Computed values

When O-site Cl (Cl_O) in rhombohedral magnesium orthotellurate [R3] (Wyckoff position 9b at (0.05, 0.37, 0.28), most favourable chemical potential limit for the defect) is calculated with r2SCAN with HSE06 band edges, the formation energy with Fermi level at valence band top (charge +1) is -0.28 eV, the formation energy with Fermi level at valence band top (charge 0) is 3.75 eV and the formation energy with Fermi level at valence band top (charge -1) is 7.99 eV.
When O vacancy in HfTiO4 [I-4m2] (site 4e at 0 0 0.21, in the growth that favours it most) is calculated with r2SCAN with HSE06 band edges (remark: further charges may be stable; By its imaginary polar vibration the perfect crystal would distort at 0 K, and these numbers are for the undistorted form), the formation energy with Fermi level at valence band top (charge +2) is -5.66 eV and the formation energy with Fermi level at valence band top (charge +1) is -2.17 eV.
When Nd on As's site in SiAs4Se8 [F-43m] (in the growth that favours it most) is calculated with r2SCAN+rVV10 with HSE06 band edges, the formation energy with Fermi level at valence band top (charge 0) is 0.71 eV.
When O-site F (F_O) in cubic Ba2 O6 Pt1 Zr1 [Fm3̄m] (in the growth limit that most favours this defect) is calculated with r2SCAN with HSE06 band edges, the formation energy with Fermi level at valence band top (charge +1) is -0.20 eV, the formation energy with Fermi level at valence band top (charge 0) is 1.92 eV and the formation energy with Fermi level at valence band top (charge -1) is 4.99 eV.